DFT results

5-layer stack of BN in Ab Ca Ab Bc Ca stacking, atomic planes listed from the bottom, A/B/C for anions and a/b/c for cations by optB86b-vdW (remark: not checked against measurements) → vdW gap d<sub>vdW</sub> between layers 1 and 2 from the bottom (atomic plane to atomic plane) 3.255 Å, vdW gap d<sub>vdW</sub> between layers 2 and 3 from the bottom (atomic plane to atomic plane) 3.247 Å, vdW gap d<sub>vdW</sub> between layers 3 and 4 from the bottom (atomic plane to atomic plane) 3.250 Å, vdW gap d<sub>vdW</sub> between layers 4 and 5 from the bottom (atomic plane to atomic plane) 3.258 Å
4-layer stack of InSe in AbbA CaaC BccB CbbC stacking, atomic planes listed from the bottom, A/B/C for anions and a/b/c for cations by optB86b-vdW (remark: not checked against measurements) → vdW gap d<sub>vdW</sub> between layers 1 and 2 from the bottom (atomic plane to atomic plane) 3.010 Å, vdW gap d<sub>vdW</sub> between layers 2 and 3 from the bottom (atomic plane to atomic plane) 3.006 Å, vdW gap d<sub>vdW</sub> between layers 3 and 4 from the bottom (atomic plane to atomic plane) 3.076 Å
a 5-layer stack of WSe2 in AbA BaB AcA BaB AbA stacking, sites lettered from the bottom, anions in capitals by DFT (LDA) (remark: not checked against measurements) → vdW gap d<sub>vdW</sub> between layers 1 and 2 from the bottom (atomic plane to atomic plane) 3.066 Å, vdW gap d<sub>vdW</sub> between layers 2 and 3 from the bottom (atomic plane to atomic plane) 3.090 Å, vdW gap d<sub>vdW</sub> between layers 3 and 4 from the bottom (atomic plane to atomic plane) 3.090 Å, vdW gap d<sub>vdW</sub> between layers 4 and 5 from the bottom (atomic plane to atomic plane) 3.066 Å
a 4-layer stack of MoS2 in AbA BcB CbC AcA stacking, sites lettered from the bottom, anions in capitals by r2SCAN+rVV10 → vdW gap d<sub>vdW</sub> between layers 1 and 2 from the bottom (atomic plane to atomic plane) 3.099 Å, vdW gap d<sub>vdW</sub> between layers 2 and 3 from the bottom (atomic plane to atomic plane) 3.110 Å, vdW gap d<sub>vdW</sub> between layers 3 and 4 from the bottom (atomic plane to atomic plane) 3.099 Å
a stack of WSe2, MoSe2 and WSe2 (bottom to top) in AbA CaC AcA stacking, sites lettered from the bottom, anions in capitals, strained to a common lattice by optB86b-vdW (remark: not checked against measurements) → vdW gap d<sub>vdW</sub> between layers 1 and 2 from the bottom (atomic plane to atomic plane) 3.186 Å, vdW gap d<sub>vdW</sub> between layers 2 and 3 from the bottom (atomic plane to atomic plane) 3.180 Å
5-layer stack of WS2 in AbA CaC AbA CaC AcA stacking, atomic planes listed from the bottom, A/B/C for anions and a/b/c for cations by optB86b-vdW (remark: not checked against measurements) → vdW gap d<sub>vdW</sub> between layers 1 and 2 from the bottom (atomic plane to atomic plane) 3.068 Å, vdW gap d<sub>vdW</sub> between layers 2 and 3 from the bottom (atomic plane to atomic plane) 3.066 Å, vdW gap d<sub>vdW</sub> between layers 3 and 4 from the bottom (atomic plane to atomic plane) 3.066 Å, vdW gap d<sub>vdW</sub> between layers 4 and 5 from the bottom (atomic plane to atomic plane) 3.076 Å
5L MoSe<sub>2</sub> (AbA/BcB/AbA/BcB/AbA), atomic planes listed from the bottom, A/B/C for anions and a/b/c for cations by optB86b-vdW (remark: not checked against measurements) → vdW gap d<sub>vdW</sub> between layers 1 and 2 from the bottom (atomic plane to atomic plane) 3.167 Å, vdW gap d<sub>vdW</sub> between layers 2 and 3 from the bottom (atomic plane to atomic plane) 3.169 Å, vdW gap d<sub>vdW</sub> between layers 3 and 4 from the bottom (atomic plane to atomic plane) 3.169 Å, vdW gap d<sub>vdW</sub> between layers 4 and 5 from the bottom (atomic plane to atomic plane) 3.167 Å
a 4-layer stack of MoSi2N4 in AbBcBbA BcCaCcB CaAbAaC AbBcBbA stacking, sites lettered from the bottom, anions in capitals by DFT (LDA) (remark: not checked against measurements) → vdW gap d<sub>vdW</sub> between layers 1 and 2 from the bottom (atomic plane to atomic plane) 2.998 Å, vdW gap d<sub>vdW</sub> between layers 2 and 3 from the bottom (atomic plane to atomic plane) 2.996 Å, vdW gap d<sub>vdW</sub> between layers 3 and 4 from the bottom (atomic plane to atomic plane) 2.998 Å
trilayer with WS<sub>2</sub> outer layers and a MoS<sub>2</sub> middle layer, arranged AbA CaC AcA starting from the lowest layer, sites labeled bottom to top, uppercase for anions and lowercase for cations, strained to the same lattice parameter by rev-vdW-DF2 (remark: not checked against measurements) → vdW gap d<sub>vdW</sub> between layers 1 and 2 from the bottom (atomic plane to atomic plane) 3.036 Å, vdW gap d<sub>vdW</sub> between layers 2 and 3 from the bottom (atomic plane to atomic plane) 3.049 Å
3-layer stack of GaSe in AbbA BccB AbbA stacking, atomic planes listed from the bottom, A/B/C for anions and a/b/c for cations by r2SCAN+rVV10 → vdW gap d<sub>vdW</sub> between layers 1 and 2 from the bottom (atomic plane to atomic plane) 3.306 Å, vdW gap d<sub>vdW</sub> between layers 2 and 3 from the bottom (atomic plane to atomic plane) 3.306 Å
3-layer stack of α-In2Se3 (fourfold side down) in AbBcA CbBaC AbBcA stacking, atomic planes listed from the bottom, A/B/C for anions and a/b/c for cations by r2SCAN+rVV10 (remark: rough, as the gap is nearly or fully closed) → vdW gap d<sub>vdW</sub> between layers 1 and 2 from the bottom (atomic plane to atomic plane) 3.092 Å, vdW gap d<sub>vdW</sub> between layers 2 and 3 from the bottom (atomic plane to atomic plane) 3.091 Å